{"compound": "the gas-phase oxygen transfer Ru(CH2CHCHCH2)(CO)2 + N2O → RuO(CH2CHCHCH2)(CO)2 + N2", "method": "ωB97X-D3(BJ)", "Hirshfeld partial charge on the Ru atom of the first reactant [e]": 0.31, "length of the reacting N–O bond in the second reactant [Å]": 1.18, "Mayer's bond order for the reacting nitrogen-oxygen bond in the second-listed reactant": 1.74, "Hirshfeld stockholder charge on the N atom where the second reactant reacts [e]": 0.22}
{"compound": "bimolecular oxidative-addition reaction between RuH₂(PF₃)₃(g) and CH₃OH(g) producing RuH₃(CH₃O)(PF₃)₃(g)", "method": "ωB97X-D3(BJ)", "Hirshfeld partial charge on the Ru atom of the first reactant [e]": 0.06, "length of the reacting O–H bond in the second reactant [Å]": 0.96, "Mayer's bond order for the reacting oxygen-hydrogen bond in the second-listed reactant": 0.98, "Hirshfeld (stockholder) charge of oxygen in the second reactant [e]": -0.26}
{"compound": "gas-phase oxidative addition Ru(cod)(CO)2 + SiH2Cl2 → Ru(SiH2Cl)(cod)Cl(CO)2", "system": "cod: 1,5-cyclooctadiene", "method": "ωB97X-D3(BJ)", "Hirshfeld partial charge on the Ru atom of the first reactant [e]": 0.24, "length of the reacting Si–Cl bond in the second reactant [Å]": 2.04, "Mayer's bond order for the reacting silicon-chlorine bond in the second-listed reactant": 1.18, "Hirshfeld (stockholder) charge of silicon in the second reactant [e]": 0.35}
{"compound": "the gas-phase oxidative addition RuH2(PF3)3 + SiH2Cl2 → RuH3(SiHCl2)(PF3)3", "method": "ωB97X-D3(BJ)", "Hirshfeld partial charge on the Ru atom of the first reactant [e]": 0.06, "length of the reacting Si–H bond in the second reactant [Å]": 1.47, "Mayer's bond order for the reacting silicon-hydrogen bond in the second-listed reactant": 0.94, "Hirshfeld (stockholder) charge of silicon in the second reactant [e]": 0.35}